DFT results

| formula | symmetry | system | functional | remark | result |
|---|---|---|---|---|---|
| SnGe3Se3Te | Pm | +1.5% uniaxial strain along [010], other dimensions held | rev-vdW-DF2 | - | mean NN distance 2.640 Å; shortest Te–neighbor distance in the first coordination shell 2.792 Å; maximum distance from Te to its first-shell neighbors 2.832 Å |
| Y2Co2AlAs | P4mm | on the lattice of La2Co2AlAs | PBE | - | mean NN distance 2.625 Å; average distance from the Y site to its first coordination shell 3.085 Å |
| HfZrGe2O8 | C222 | on the lattice of HfZrTi2O8 | r²SCAN | - | mean NN distance 1.945 Å; average distance from the Ge site to its 6 nearest neighbors 1.950 Å |
| Y2Ni2SiTe | R3m | -3% biaxial strain in the (0001) plane, other dimensions held | LDA | - | mean NN distance 2.514 Å; shortest Y–neighbor distance in the first coordination shell 2.424 Å; maximum distance from Y to its first-shell neighbors 3.083 Å |
| Fe5CuSe6 | R-3 | on the lattice of Mn5CuSe6 | PBE | - | mean NN distance 2.528 Å; average distance from the Fe site to its 8 nearest neighbors 2.725 Å |
| Ta3W2C5 | C2/m | on the lattice of Ta3Nb2C5 | r²SCAN | - | mean NN distance 2.177 Å; average distance from the W site to its 6 nearest neighbors 2.245 Å |
| TaW3S4Se4 | P3m1 | +3.6% shear strain between [1-100] and [11-20] | PBE+D3(BJ) | - | mean NN distance 2.463 Å; shortest Ta–neighbor distance in the first coordination shell 2.442 Å; maximum distance from Ta to its first-shell neighbors 2.470 Å |
| Li3AsTe4 | I-42m | on the lattice of Li3PTe4 | PBE | - | mean NN distance 2.660 Å; average distance from the As site to its 4 nearest neighbors 2.609 Å |
| HfZrO4 | Pc | on the lattice of HfTiO4 | PBE | - | mean NN distance 2.057 Å; average distance from the Zr site to its 6 nearest neighbors 2.133 Å |
| Ba2ZrTiO6 | Fm-3m | -1.5% uniaxial strain along [111], other dimensions held | r²SCAN | - | mean NN distance 2.168 Å; shortest Zr–neighbor distance in the first coordination shell 2.098 Å; maximum distance from Zr to its first-shell neighbors 2.098 Å |
| SrMnSi | P4/nmm | on the lattice of CaMnSi | PBEsol | - | mean NN distance 2.563 Å; average distance from the Sr site to its 8 nearest neighbors 3.103 Å |
| LuBa2Cu3O6 | P4/mmm | -2.4% biaxial strain in the (001) plane, other dimensions held | r²SCAN | - | mean NN distance 2.028 Å; shortest Ba–neighbor distance in the first coordination shell 2.693 Å; maximum distance from Ba to its first-shell neighbors 2.912 Å |
| Ga5AlAs6 | C222 | +2% biaxial strain in the (001) plane, other dimensions held | PBE | - | mean NN distance 2.524 Å; shortest Al–neighbor distance in the first coordination shell 2.517 Å; maximum distance from Al to its first-shell neighbors 2.517 Å |
| InGa3Se3S | P3m1 | +2.25% biaxial strain in the (0001) plane, other dimensions held | PBE+D3(BJ) | - | mean NN distance 2.516 Å; shortest Ga–neighbor distance in the first coordination shell 2.437 Å; maximum distance from Ga to its first-shell neighbors 2.621 Å |
| HfO2 | Pbca | +2.4% biaxial strain in the (001) plane, other dimensions held | PBE | - | mean NN distance 2.120 Å; shortest Hf–neighbor distance in the first coordination shell 2.075 Å; maximum distance from Hf to its first-shell neighbors 2.288 Å |
| MgZn | P63/mmc | +2.4% uniaxial strain along [0001], other dimensions held | PBE | - | mean NN distance 2.796 Å; shortest Zn–neighbor distance in the first coordination shell 2.581 Å; maximum distance from Zn to its first-shell neighbors 2.785 Å |
| Sc2Al | P63/mmc | on the lattice of Sc2In | PBE | - | mean NN distance 2.993 Å; average distance from the Al site to its 11 nearest neighbors 3.175 Å |
| Ti3CoSi8 | Pm-3m | on the lattice of CoNi3Si8 | PBE | - | mean NN distance 2.209 Å; average distance from the Ti site to its 8 nearest neighbors 2.416 Å |
| Cu2ZnSnS4 | I-4 | +3% shear strain between [001] and [110] | PBEsol | - | mean NN distance 2.304 Å; shortest Cu–neighbor distance in the first coordination shell 2.279 Å; maximum distance from Cu to its first-shell neighbors 2.284 Å |
| Cd4HgTe5 | Imm2 | +1.5% uniaxial strain along [100], other dimensions held | r²SCAN | - | mean NN distance 2.851 Å; shortest Cd–neighbor distance in the first coordination shell 2.849 Å; maximum distance from Cd to its first-shell neighbors 2.858 Å |
| A15 V3Si | Pm-3n | +2% biaxial strain in the (001) plane, other dimensions held | PBE | - | mean NN distance 2.428 Å; shortest V–neighbor distance in the first coordination shell 2.351 Å; maximum distance from V to its first-shell neighbors 2.937 Å |
| TaNbTe4 | - | sheet | PBEsol | - | mean NN distance 2.771 Å; vertical distance between the top and bottom atoms 3.751 Å; unit-cell parameter a 3.612 Å; b-axis lattice constant 6.308 Å; average distance from the Te site to its 3 nearest neighbors 2.782 Å |
| Co3Cu4Pt | P3m1 | +2.4% biaxial strain in the (0001) plane, other dimensions held | PBEsol | - | mean NN distance 2.509 Å; shortest Co–neighbor distance in the first coordination shell 2.393 Å; maximum distance from Co to its first-shell neighbors 2.615 Å |
| SiO2 | P6222 | +2% uniaxial strain along [11-20], other dimensions held | PBE | - | mean NN distance 1.630 Å; shortest Si–neighbor distance in the first coordination shell 1.629 Å; maximum distance from Si to its first-shell neighbors 1.634 Å |
| Ti2Mo2CN3 | Imm2 | +4.5% shear strain between [001] and [100] | PBEsol | - | mean NN distance 2.117 Å; shortest N–neighbor distance in the first coordination shell 2.107 Å; maximum distance from N to its first-shell neighbors 2.198 Å |
| fcc Ir | Fm-3m | - | LDA | doubtful | mean NN distance 2.705 Å; average distance from the Ir site to its 12 nearest neighbors 2.705 Å |
| hexagonal Mg2Ni | - | +1.5% biaxial strain in the (10-10) plane, other dimensions held | PBEsol | - | mean NN distance 2.637 Å; shortest Ni–neighbor distance in the first coordination shell 2.580 Å; maximum distance from Ni to its first-shell neighbors 2.693 Å |
| AsNi2SbO6 | R3m | on the lattice of AsMn2SbO6 | PBE | - | mean NN distance 1.873 Å; average distance from the Ni site to its 6 nearest neighbors 2.106 Å |
| InGaSeTe | P-3m1 | +2% biaxial strain in the (0001) plane, other dimensions held | PBE+D3(BJ) | - | mean NN distance 2.660 Å; shortest In–neighbor distance in the first coordination shell 2.635 Å; maximum distance from In to its first-shell neighbors 2.820 Å |
| RbLaHfZrO6 | Cm | +4.5% shear strain between [010] and [001] | PBE | - | mean NN distance 2.194 Å; shortest Hf–neighbor distance in the first coordination shell 2.051 Å; maximum distance from Hf to its first-shell neighbors 2.141 Å |
| InGaSe2 | - | two-dimensional crystal, +2% uniaxial strain along a shortest lattice vector, other dimensions held | PBEsol | - | mean NN distance 2.556 Å; vertical distance between the top and bottom atoms 5.058 Å; shortest Ga–neighbor distance in the first coordination shell 2.500 Å; maximum distance from Ga to its first-shell neighbors 2.608 Å |
| InAgO | Cmme | on the lattice of InAuO | PBE | - | mean NN distance 2.180 Å; average distance from the Ag site to its 2 nearest neighbors 2.089 Å |